First-principles data

When Ga2PdY (Cmcm) is calculated with r2SCAN, the ρ (I ∥ a) at room temperature is 22 uOhm cm, the ρb(300 K) is 24 uOhm cm and the ρc(300 K) is 23 uOhm cm.

When IrCoMnGe (F-43m) is calculated with PBEsol, the bulk resistivity at room temperature is 18.0 uOhm cm.